First-principles data

crystal  space group  case  theory  remark  result
Fe1 Pt4 Rh1  Amm2  -  r2SCAN meta-GGA  -  volume 14.8 Å³ per atom
Cu5 Pt1 Ti4  P3m1  -  MACE-MPA-0 (machine-learned potential)  -  elastic constant C44 30.19 GPa; Poisson's ratio (Hill average) 0.441
C2 Ge3 Pb1 Si14  Pm  +1% biaxial strain in the (100) plane  DFT (PBEsol)  -  energy relative to the unstrained cell 2.249 meV/atom; mean in-plane stress, positive in tension 1.927 GPa
Al2 Ga1 In3 P1 Sb5  Cm  on the lattice of In3GaAl2As5P  DFT (PBEsol)  doubtful: this method may have relaxed the cell to another structure than the given one  onset of strong absorption (10 per μm) 1.859 eV; reflectance at 589 nm 45.71 %; refractive index at 589 nm 4.977; extinction coefficient at 589 nm 0.973; refractive index at 193 nm 0.899; extinction coefficient at 193 nm 2.531